PBEsol run on tetragonal (P42/nmc) ZrO2 with Y on 6.25% of the cation sites and Ta on 6.25% of the cation sites, stress-free, one quasi-random Zr28Y2Ta2O64 cell (remark: the same calculation in r2SCAN+rVV10 missed its lab check) finished: energy relative to the polar orthorhombic Pca2_1 phase = 17.7 meV per formula unit
HSE06 on r2SCAN+rVV10 geometries run on Mg-doped tetragonal (P42/nmc) Hf0.5Zr0.5O2 with Mg on 3.12% of cation sites and compensating vacancies on 1.56% of O sites, stress-free, one quasi-random Zr16Hf15MgO63 cell (remark: the same calculation in r2SCAN+rVV10 missed its lab check) finished: energy relative to the polar orthorhombic Pca2_1 phase = 39.3 meV per formula unit
HSE06 on r2SCAN+rVV10 geometries run on antipolar Pbca-ZrO2 with 6.25% of the host cations replaced by gadolinium and 1.56% of the oxygen sites left vacant to compensate, stress-free, one quasi-random Zr30Gd2O63 cell (remark: not checked against measurements) finished: energy relative to the polar orthorhombic Pca2_1 phase = -0.6 meV per formula unit
r2SCAN run on tetragonal Hf0.5Zr0.5O2 in P42/nmc with Y at 6.25% and Ge at 3.12% of the cation sites and O vacancies at 1.56% of the O sites for charge neutrality, stress-free, one quasi-random Zr15Hf14Y2GeO63 cell (remark: the same calculation in r2SCAN+rVV10 missed its lab check) finished: energy relative to the polar orthorhombic Pca2_1 phase = -2.7 meV per formula unit
r2SCAN run on tetragonal ZrO2 (P42/nmc) with Ce on 12.5% of cation sites in a layer-by-layer filling of adjacent cation planes normal to the polar phase's c axis, stress-free, Zr28Ce4O64 cell (remark: the same calculation in r2SCAN+rVV10 missed its lab check) finished: energy relative to the polar orthorhombic Pca2_1 phase = 6.5 meV per formula unit
r2SCAN run on orthorhombic Pbca (antipolar) Hf0.5Zr0.5O2 doped with Sn at a 6.25% cation-site fraction and made O-deficient by uncompensated vacancies on 3.12% of O sites, stress-free, one quasi-random Hf15Zr15Sn2O62 cell (remark: not checked against measurements) finished: energy relative to the polar orthorhombic Pca2_1 phase = -7.0 meV per formula unit
r2SCAN run on antipolar orthorhombic (Pbca) HfO2 with Ce on 12.5% of the cation sites, with the dopants clustered on neighbouring sites, stress-free, Hf28Ce4O64 cell (remark: not checked against measurements) finished: energy relative to the polar orthorhombic Pca2_1 phase = -10.0 meV per formula unit
r2SCAN run on monoclinic (P21/c) HfO2 with uncompensated vacancies on 3.12% of the O sites, stress-free, Hf32O62 cell (remark: not checked against measurements) finished: energy relative to the polar orthorhombic Pca2_1 phase = -52.7 meV per formula unit
PBEsol run on antipolar orthorhombic (Pbca) ZrO2 with Sm on 12.5% of the cation sites and compensating vacancies on 3.12% of the O sites, stress-free, one quasi-random Zr28Sm4O62 cell (remark: not checked against measurements; a more distorted form of the stress-free polar phase is lower) finished: energy relative to the polar orthorhombic Pca2_1 phase = -12.3 meV per formula unit
LDA run on P21/c ZrO2 with 12.5% of the cations replaced by In and 12.5% by Ta, stress-free, one quasi-random Zr24In4Ta4O64 cell (remark: not checked against measurements) finished: energy relative to the polar orthorhombic Pca2_1 phase = -28.9 meV per formula unit
r2SCAN+rVV10 run on Sc-doped tetragonal (P42/nmc) ZrO2 with Sc on 6.25% of cation sites and compensating vacancies on 1.56% of O sites, stress-free, one quasi-random Zr30Sc2O63 cell (remark: this method missed its lab check) finished: energy relative to the polar orthorhombic Pca2_1 phase = 9.7 meV per formula unit
HSE06 on r2SCAN+rVV10 geometries run on Mo-doped monoclinic HfO2 (P21/c) with 6.25% of cation sites doped and charge-compensating cation vacancies on 3.12% of cation sites, stress-free, one quasi-random Hf29Mo2O64 cell (remark: not checked against measurements) finished: energy relative to the polar orthorhombic Pca2_1 phase = -71.1 meV per formula unit
LDA run on O-deficient, Pb-doped monoclinic Hf0.5Zr0.5O2 (P21/c), 3.12% of cation sites holding Pb and 1.56% of O sites empty for charge neutrality, stress-free, one quasi-random Zr16Hf15PbO63 cell (remark: not checked against measurements) finished: energy relative to the polar orthorhombic Pca2_1 phase = -29.2 meV per formula unit
r2SCAN+rVV10 run on tetragonal (P42/nmc) HfO2 with Gd on 6.25% of the cation sites, Ti on 3.12% of the cation sites and compensating vacancies on 1.56% of the O sites, stress-free, one quasi-random Hf29Gd2TiO63 cell (remark: this method missed its lab check) finished: energy relative to the polar orthorhombic Pca2_1 phase = 21.8 meV per formula unit
r2SCAN+rVV10 run on antipolar orthorhombic (Pbca) ZrO2 doped with 25 cat.% Ce, stress-free, one quasi-random Zr24Ce8O64 cell (remark: not checked against measurements; the polar phase is strongly distorted) finished: energy relative to the polar orthorhombic Pca2_1 phase = 3.0 meV per formula unit
PBEsol run on antipolar Pbca-HfO2 with 3.12% of the host cations replaced by yttrium and 3.12% by tantalum, stress-free, one quasi-random Hf30YTaO64 cell (remark: not checked against measurements) finished: energy relative to the polar orthorhombic Pca2_1 phase = -16.8 meV per formula unit